Computed values

Formula, Space group, Method, Exciton radius in the hydrogenic Wannier-Mott model [Å], Excitonic binding energy E_B from the Mott–Wannier model [eV]
InAlS3, #9, the Wannier-Mott model (on r²SCAN's masses and permittivity), 5.9, 0.230